DFT results

crystal & system & theory & remark & result \\
\hline
amorphous Zr2Al2O7 & reaction Zr-O + H2O → Zr-OH + H-O of one molecule with one Zr-O bond, at one 2.23 Å bond picked for a low transition state, with the attacked Zr bonded to 7 O, and the leaving O to 3 Zr at angles of 87° and 146° to the bond, in the product & r2SCAN+rVV10 & a learned potential made the glass; other bonds change too; the molecule falls apart with no barrier & q$_{Bader}$(attacked Zr) 2.62 e; QTAIM charge of the leaving O atom -1.34 e; Bader charge on the O atom of the molecule -1.39 e; Bader charge on the transferred H atom 0.64 e \\
ZrO$_{2}$ (amorphous) & reaction Zr-O + HCl → Zr-Cl + H-O of one molecule with one Zr-O bond, bare site, one typical 2.02 Å bond, target Zr with 7 O neighbors, leaving O with 3 Zr neighbors, angles to the bond 107° and 145° & r2SCAN+rVV10 & a learned potential made the glass & q$_{Bader}$(attacked Zr) 2.66 e; QTAIM charge of the leaving O atom -1.30 e \\